First-principles data

crystal, system, functional, remark, result
"ionizing electron–SeCl(NiPr2) collision in the gas phase that yields the SeCl cation, a neutral NiPr2 fragment and 2 free electrons", -, PBE0-D3(BJ)//ωB97X-D3(BJ), not checked against measurements, 0 K thermochemical threshold energy 11.56 eV
transformation of S(O)2(OH)(OOH) plus SiH2(OH)(PH2) into H2SO4 plus SiH2(OH)(OPH2) under aqueous conditions, "undissociated molecules at 1 mol/L in pure water, no explicit solvent", r2SCAN-D4/SMD//B3LYP-D4, checked against only a few measurements, ΔG of reaction (25 °C) -398.2 kJ mol⁻¹